Simulation summary

With rev-vdW-DF2, we obtain for Sc₃AlB₂N₆ [#8] (remark: doubtful) a hole effective mass (harmonic mean over directions) of 2.399 m_0. Calculations on SnGeS2 [P4/nmm] with DFT-r2SCAN yield a hole effective mass (harmonic mean over directions) of 0.419 m_0. Calculations on SiO₂ (silica) [#70] (+1% biaxial strain parallel to (001)) with DFT-PBEsol yield a hole effective mass (harmonic mean over directions) of 2.312 m_0, a strain energy of 0.987 meV/atom and an average in-plane stress (σxx + σyy)/2 (tensile > 0) of 1.310 GPa. With DFT (LDA), we obtain for LuTaO₄ (lutetium tantalate) [#119] a hole effective mass (harmonic mean over directions) of 2.542 m_0. With DFT-PBEsol, we obtain for InGaO3 [R32] (remark: doubtful) a hole effective mass (harmonic mean over directions) of 2.447 m_0. With SCAN, we obtain for h-BN [P63/mmc] (remark: doubtful) a hole effective mass (harmonic mean over directions) of 0.951 m_0. Calculations on ordered Sc₀.₇₅In₀.₂₅N [#12] (+1.5% biaxial strain parallel to (001)) with DFT-r2SCAN yield a hole effective mass (harmonic mean over directions) of 0.607 m_0. Calculations on γ-magnesium orthosilicate ((001) in-plane biaxial strain of -3%, no out-of-plane cell relaxation) with DFT-PBE (remark: doubtful) yield a hole effective mass (harmonic mean over directions) of 2.132 m_0. Calculations on Cu2HgSiTe4 [Ama2] with r²SCAN+D3(BJ) yield a hole effective mass (harmonic mean over directions) of 0.140 m_0. Calculations on W2Mo2S7Se [Pm] (-1.6% biaxial strain in the (001) plane) with GFN1-xTB (tight binding) (remark: doubtful: it relaxed to a cell whose proportions differ from the given one's by over 8%) yield a hole effective mass (harmonic mean over directions) of 0.922 m_0, a strain energy of 5.943 meV/atom and an average in-plane stress (σxx + σyy)/2 (tensile > 0) of -3.497 GPa. Calculations on Zn₇S₅Se₂ [#160] with DFT-PBE yield a hole effective mass (harmonic mean over directions) of 0.387 m_0. Calculations on Ti₂N₂O [#36] with PBE+U (remark: doubtful) yield a hole effective mass (harmonic mean over directions) of 2.164 m_0. With LAK, we obtain for CsSrBr₃ (cesium strontium bromide) [#62] a hole effective mass (harmonic mean over directions) of 1.433 m_0. With WC, we obtain for Ca2TiSnO6 [P4mm] (remark: doubtful) a hole effective mass (harmonic mean over directions) of 1.572 m_0. With DFT-PBEsol, we obtain for Y₂GeO₅ (yttrium oxyorthogermanate) [#15] (+1.2% biaxial strain parallel to (100)) (remark: doubtful) a hole effective mass (harmonic mean over directions) of 1.810 m_0. Calculations on Sr2CaMoO6 [Fm-3m] (at 4.5 GPa) with DFT-PBE (remark: doubtful) yield a hole effective mass (harmonic mean over directions) of 1.562 m_0. Calculations on ordered Hf₀.₇₅Zr₀.₂₅Se₂ [#12] with r²SCAN+rVV10 yield a hole effective mass (harmonic mean over directions) of 0.536 m_0. With rev-vdW-DF2, we obtain for a freestanding sheet of Sn₂Ge₂SeTe₃ (+0.8% equibiaxial in-plane strain) a hole effective mass (harmonic mean over directions) of 0.128 m_0, a strain energy of 0.847 meV/atom and a mean in-plane 2D stress (positive = tensile) of 0.766 N/m. With DFT-PBEsol, we obtain for InGa3AlP5 [R3m] (+1.5% biaxial strain in the (0001) plane) a hole effective mass (harmonic mean over directions) of 0.248 m_0, a strain energy of 5.081 meV/atom and an average in-plane stress (σxx + σyy)/2 (tensile > 0) of 2.504 GPa. Calculations on Sn₃Ge₃Si₆N₁₆ [#1] with SCAN (remark: doubtful) yield a hole effective mass (harmonic mean over directions) of 1.742 m_0. With PBE+D4, we obtain for Mg₃CdZn₄O₈ [#6] (+1% uniaxial strain parallel to [001]) a hole effective mass (harmonic mean over directions) of 0.676 m_0. With DFT-r2SCAN, we obtain for HfGeSi₂O₈ [#1] a hole effective mass (harmonic mean over directions) of 3.195 m_0 and an energy relative to the C222 ordering of -116.1 meV/atom. Calculations on Li₄CaN₂ [#141] with DFT-PBEsol yield a hole effective mass (harmonic mean over directions) of 3.268 m_0. Calculations on K₄AgAuBi₂ [#12] ((100) in-plane biaxial strain of +1%, no out-of-plane cell relaxation) with DFT-PBEsol yield a hole effective mass (harmonic mean over directions) of 1.115 m_0, a strain energy of 0.669 meV/atom and an average in-plane stress (σxx + σyy)/2 (tensile > 0) of 0.340 GPa. Calculations on ordered Ga₀.₅Al₀.₅Sb [#156] with r²SCAN+D3(BJ) yield a hole effective mass (harmonic mean over directions) of 0.120 m_0. With GLLB-SC, we obtain for Na₃AlP₂ [#15] (-4.5% biaxial strain parallel to (001)) a hole effective mass (harmonic mean over directions) of 1.542 m_0. Calculations on Ba₂AlNbO₆ (barium aluminum niobate) [#123] with DFT (LDA) (remark: doubtful) yield a hole effective mass (harmonic mean over directions) of 1.373 m_0. With DFT-PBE, we obtain for Ge5SiN8 [R-3m] (-1.5% biaxial strain in the (0001) plane) a hole effective mass (harmonic mean over directions) of 0.781 m_0 and an average in-plane stress (σxx + σyy)/2 (tensile > 0) of -9.766 GPa. Calculations on Cs2KInI6 [Fm-3m] (+2.4% biaxial strain in the (001) plane) with GLLB-SC (remark: doubtful) yield a hole effective mass (harmonic mean over directions) of 1.432 m_0. With LAK, we obtain for Hf₂ZrGeO₈ [#65] a hole effective mass (harmonic mean over directions) of 2.048 m_0. With DFT (LDA), we obtain for CdBe₅Se₆ [#156] a hole effective mass (harmonic mean over directions) of 0.508 m_0. With DFT-PBEsol, we obtain for AlBiFe2O6 [R3] a hole effective mass (harmonic mean over directions) of 1.616 m_0 and a largest local magnetic moment (spin contribution) of 3.642 μB.